In the lab, BaMnO3 (hexagonal, P63/mmc) shows an ordered moment of 3 μB (for Mn, 1.8 K). At the r2SCAN+U level, 9R-barium manganite (space group R$\bar{3}$m, #166) shows a largest spin moment within a sphere of 2.57 μB.
At the DFT-r2SCAN level, La$_2$AlSn$_2$ (space group C2/m, #12) shows a resistivity times mean free path along worst axis of 100 ×10⁻¹⁶ Ω m².
Measurements on LiTaO3 (R3c) find a longitudinal speed of sound of 6.16 km/s, a transverse speed of sound of 3.514 km/s (trigonal, 298 K, Hill average of single-crystal elastic constants) and a Debye temperature of 452 K (diffraction, tantalum-rich crystal, X-ray Debye-Waller factor). At the DFT-r2SCAN level, ferroelectric lithium tantalate shows a bulk over shear modulus of 1.44, a longitudinal sound speed of 5.87 km/s, a transverse sound speed of 3.53 km/s, a mean sound speed of 3.90 km/s, a Debye temperature of 530 K and a minimum lattice thermal conductivity of 1.5 W/(m K).
According to DFT-r2SCAN, MgAu$_2$Zn$_2$Ga$_2$ (space group C2/m, #12) has a calculated band gap of 0.0 eV.